Simulation summary

V-doped 4H-SiC (P6₃mc, 1.3×10²¹ cm⁻³, 2.78% of Si sites substituted), periodic array of neutral dopants, site beside 4 C (quasi-cubic), at the undoped r2SCAN lattice, site symmetry m / r2SCAN (remark: not checked against measurements; another form is close in energy, and other methods may prefer it) / average V nearest-neighbor distance 1.969 Å / shortest distance from V to an atom in its first coordination shell 1.954 Å / maximum V–ligand bond length 1.993 Å / V off-center displacement 0.05 Å / spin magnetic moment per dopant atom 1 μB / mean bond distance between the atom to be replaced and its first neighbours in the perfect host crystal 1.885 Å